Simulation summary

Q: What does DFT (r2SCAN) give for columbite-type MgV2O6 (300 K)?
A: The median free path of the heat carriers is 18 nm, the median velocity of the phonons responsible for heat conduction is 3.8 km s⁻¹ and the median relaxation time of heat-carrying phonons is 4.2 ps.